SnGaPd [F-43m] by r2SCAN+D3(BJ)-ATM → cell volume per atom 19.7 A^3/atom